chlorine-covered silicon (001)-2×1 surface containing rebonded SB steps, reaction SiH2(g) + Cl* → SiH2Cl* (insertion in a surface bond) at a surface Si atom that is rebonded to a step, cell cross-section 4.73 nm² parallel to the surface; rev-vdW-DF2//r2SCAN+rVV10 (remark: not checked against measurements; a higher saddle may lie on the way; other bonds change too; the product isn't quite the equation's); reverse activation energy: 0.54 eV